Computed values

At the r²SCAN+rVV10 level, ZrBr₂ (P1̄, #2) shows an effective mass of electrons of 5.00 m_0.
At the r²SCAN level, CaFeOSe (Cmc21) shows an effective mass of electrons of 2.60 m_0.